Simulation summary

At the rigid-ion Morse (force field) level, monoclinic zinc metastannate (ZnSnO3) (Cm, #8) (remark: doubtful: it relaxed to a cell whose proportions differ from the given one's by over 8%; without LO-TO splitting) shows a highest optical phonon frequency at Γ of 840 cm-1. At the PBEsol level, ZrSiC2 (P3m1) (on the lattice of TiSiC2) shows a mean NN distance of 1.903 Å and a mean distance d_avg of the 4 nearest atoms from the Zr site of 2.057 Å. At the PBEsol level, trigonal ordered Ga0.75Al0.25P (P3m1, #156) (+2% uniaxial strain parallel to [0001]) shows a theoretical E_gap of 1.24 eV. At the revPBE level, sphalerite (zinc sulfide) (+2.4% (001) biaxial strain, out-of-plane dimension fixed) shows a theoretical E_gap of 1.89 eV. As measured, unstrained ZnS (cubic, F-43m) has a band gap of 3.67 eV (298 K). According to PBE, SnGe3S2Se2 (Pm) has a hole conductivity effective mass (directional harmonic mean) of 0.399 m0. According to PET-MAD-S 1.6 (machine-learned potential), monoclinic ordered Si2.5Ge0.5P4 (Pm, #6) has an atomic volume of 20.6 Å³/atom. According to optB88-vdW, hexagonal InTaSe4 (P-6m2, #187) has a formation enthalpy of -0.42 eV per atom. At the PBE+D3(BJ) level, monoclinic SnMoS4 (P21/m, #11) ((001) in-plane biaxial strain of -1%) shows a cell parameter a of 5.962 Å, a cell length b of 3.402 Å, a lattice parameter c of 11.75 Å, a theoretical density of 4.839 g/cc, a mean NN distance of 2.474 Å and a smallest first-neighbour distance of molybdenum of 2.402 Å. At the RPBE level, orthorhombic MoAl4 (Immm, #71) shows a magnetic moment per atom of 0.09 μ_B/atom. According to HSE06, zinc-blende Si0.5Ge0.5 (F-43m, #216) has a theoretical E_gap of 1.11 eV. In the lab, Si0.5Ge0.5 (alloy, amorphous) shows an optical gap of 1.43 eV (film, hydrogenated a-Si,Ge:H, about 50 at.% Ge, magnetron sputtered, Tauc plot). According to PBE, orthorhombic PdNi3 (Cmmm, #65) (-3.6% (100) biaxial strain, out-of-plane dimension fixed) has an average DOS within approximately ±0.2 eV of the Fermi level of 1.480 states/eV per atom, a spin polarization near E_F of -75.74 % and a largest on-site spin moment of 0.736 μB. According to PBEsol, trigonal CrSeTe (P3m1, #156) has an average DOS within approximately ±0.2 eV of the Fermi level of 0.520 states/eV per atom, an avg. Fermi velocity v_F of 4.373 10⁵ m/s, a spin polarization near E_F of 55.40 % and a largest on-site spin moment of 2.460 μB.